DFT results

Q: What does optB88-vdW give for inverse perovskite Ca₃TlN?
A: The near-Fermi-level density of states (DOS, window half-width ≈ 0.4 eV) is 0.700 states/eV per atom.